Compound  Space group  Method  Remark  Energy relative to the composition-weighted average of Pt3Ir2Al and Pt3Ir2Co in their Cmmm forms [meV per atom]
CoAlIr4Pt6  Amm2, #38  DFT-LDA  not the ground state; doubtful: it includes the strain energy of another functional's geometry  3.092